Within HSEsol, PbSn₂S₃ [P-3m1] (constrained to the PbSn₂Se₃ lattice) is found to have a theoretical E_g^dir of 0.269 eV.